First-principles data

MgAu₂Ga (P4/mmm, No. 123) by DFT-PBEsol => B0 105 GPa
Mg₂NbCu₃ (P4/mmm, No. 123) by DFT-HSE06 => B0 90 GPa
SrHfP₂O₈ (P-3, No. 147) by DFT-PBEsol => B0 57 GPa
InPtPd₂ (P4/mmm, No. 123) by SOGGA11 => B0 162 GPa
ScPdAuSn (F-43m, No. 216) by DFT-HSE06 => B0 123 GPa
Ti₂PdAl₃ (R-3m, No. 166) by DFT-PBEsol => B0 124 GPa
GaAlTe₃ (R3c, No. 161) by DFT-PBEsol => B0 57 GPa
MgPtCu₂ (P4/mmm, No. 123) by PET-OMat-S (machine-learned potential) => B0 130 GPa
CaSi2 (P4332) by PET-OMAD-S (machine-learned potential) => B0 65 GPa
LaZr₂Ga₂ (I4/mmm, No. 139) by PET-OMat-S (machine-learned potential) => B0 71 GPa
PdNiSn (P4/nmm, No. 129) by HISS (remark: doubtful: the cell is unstable against strain in DFT) => B0 152 GPa
Mg₅Zr₃ (I4/mmm, No. 139) by PET-OMAD-S (machine-learned potential) => B0 60 GPa
Li₂Al₂Se₃Te (C2, No. 5) by DFT-PBEsol => B0 36 GPa
Ni₂AuCu (Cmmm, No. 65) by DFT-PBEsol => B0 197 GPa
Sr₂CdIn₃ (Cm, No. 8) by DFT-PBEsol => B0 40 GPa
HfThF₈ (I-4m2, No. 119) by PET-MAD-S 1.6 (machine-learned potential) => B0 70 GPa
PbCd₂Te₃ (Imm2, No. 44) by MACE-MPA-0 (machine-learned potential) (remark: doubtful: the cell is unstable against strain in DFT) => B0 30 GPa
Zn₄SeTe₃ (Pmm2, No. 25) by N12 => B0 51 GPa
YGaCu₂Te₄ (P2/m, No. 10) by DFT-PBEsol => B0 43 GPa
magnesium oxide (MgO) (P4₂/mnm, No. 136) by DFT-PBEsol => B0 114 GPa [observed: MgO (Fm-3m): bulk modulus 160.3 GPa (ground-state structure, not zinc-blende)]
TiPd₂Zn (I4/mmm, No. 139) by PET-OMAD-S (machine-learned potential) => B0 158 GPa
Pb₃ZnSeTe₃ (Amm2, No. 38) by PET-OMAD-S (machine-learned potential) => B0 31 GPa
Pd₇Ni (Fm-3m, No. 225) by MACE-MPA-0 (machine-learned potential) => B0 150 GPa
AsTeBr (P63mc) by PET-OMat-S+D3(BJ) (machine-learned potential) => B0 25 GPa